First-principles data

At the r2SCAN+U, Reuss's bound at 300 K level, CuO [No. 84] shows a Reuss bound on the bulk modulus at room temperature calculated with r²SCAN+U of 171.9 GPa.